DFT results

G0W0 with spin-orbit coupling predicts that Zn₂TiO₄ in Imma has a calculated energy gap of 3.53 eV. In experiments on Zn2TiO4 (cubic inverse spinel, Fd-3m), the optical gap is 3.44 eV (direct Tauc plot, phase assigned within multiphase powder, diffuse reflectance Tauc plot).

HSE06 hybrid DFT predicts that BaCaIn₄Se₈ in Fddd has a calculated energy gap of 2.55 eV.